Calculated properties

Q: What does ωB97X-D3(BJ) give for the pre-reactive complex in the gas-phase reaction of PtF₆ with (CH₃)₂NNH₂ forming Pt(CH₃N(CH₃)NH)F₅ and HF (triplet state)?
A: The Pt-F bond length (bond that breaks during the reaction) is 1.96 angstrom, the Pt-F MBO (bond broken on reaction) is 0.57, the H-N bond length (bond that breaks during the reaction) is 1.04 angstrom, the H-N MBO (bond broken on reaction) is 0.89, the d(Pt–N) for the bond formed by the reaction is 3.46 angstrom and the Mayer bond order of the Pt–N bond formed in the reaction is 0.02.